Task: estimate the hybrid DFT (HSE06) result for a Si vacancy near the interface of SiO2 on the polar faces of 4H-SiC (model 3) (0.6 Å into the 4H-SiC from interface 1, the Si face, (0001), of 4H-SiC against SiO2, at a site bonded to 3 C + 1 O) (remark: one site in one model).
Answer: net spin polarization N↑ − N↓ in charge state -3 1 μ_B, shortest C-C distance across the vacancy in charge state -3 3.28 Å and max. Hirshfeld spin per atom (C, q = -3) 0.57 μ_B